DFT results

Al4SnSb2Te [I-42m, no. 121] | r2SCAN+rVV10 | net spin moment: 0.0 μB per atom